Task: estimate the r²SCAN+rVV10 result for CaLa2B2N4 [Immm].
Answer: theoretical density 5.24 g cm⁻³, crystal binding energy relative to isolated atoms 6.16 eV/atom and density of states at the Fermi level 0.226 per eV per atom